PBE0 gives monoclinic Mn2P2S3Se3 (space group #8) ((001) plane strained biaxially by -0.5%) (remark: doubtful: the step to a band edge, which was taken from another method's bands, may not hold here) a theoretical band gap of 3.0 eV.
HSE06@PBE predicts that orthorhombic Ga8PAs6Sb (space group #25) has a theoretical band gap of 1.1 eV.
HSE06@PBE predicts that cubic lithium oxide chloride (space group #221) has a theoretical band gap of 6.5 eV.
HSEsol gives monoclinic In2GeSiO7 (space group #8) a theoretical band gap of 3.9 eV.
Measurements on GeSb4Te7 (amorphous) find an optical gap of 0.5 eV (film, optical transmission). PBE0@PBE gives hexagonal GeSb4Te7 (space group P-3m1) (-1% biaxial strain in the (0001) plane) (remark: doubtful: the step to a band edge, which was taken from another method's bands, may not hold here) a theoretical band gap of 0.8 eV.
GGA-PBE predicts that tetragonal ZrFePdSi2 (space group #119) has a theoretical band gap of 0.0 eV.
HSEsol gives AuSbSe2 (space group P4mm) a theoretical band gap of 0.0 eV.
AM05 predicts that rhombohedral InBP2 (space group #160) (at p = 4.5 GPa) has a theoretical band gap of 0.0 eV.
GGA-PBEsol predicts that W3Mo5N8 (space group Cm) has a theoretical band gap of 0.0 eV.
optB88-vdW gives hexagonal InB5N6 (space group #187) a theoretical band gap of 0.0 eV.
PBE+D3 predicts that orthorhombic InB3N3As (space group #25) (at p = 1 GPa) has a theoretical band gap of 0.0 eV.
In the lab, Si0.5Ge0.5 (alloy, amorphous) shows an optical gap of 1.45 eV (film, hydrogenated a-Si,Ge:H, about 50 at.% Ge, glow discharge, Tauc plot). HSE predicts that wurtzite SiGe (space group P63mc) has a theoretical band gap of 1.0 eV.